MoIrCo5Al [Amm2] by DFT (r2SCAN) => DOS within ~0.2 eV of EF 1.094 states/eV per atom
Mn6Si3Ge [R3m], at 3 GPa by DFT (PBEsol) => magnetic moment 0.6 μB/atom
InAu4Mn3 [I4/mmm] by DFT (r2SCAN) (remark: not the ground state) => magnetic moment 1.6 μB/atom
TaNbPd4 [Cmmm], -2% biaxial strain in the (001) plane by hybrid DFT (HSE06) => volume 15 Å³/atom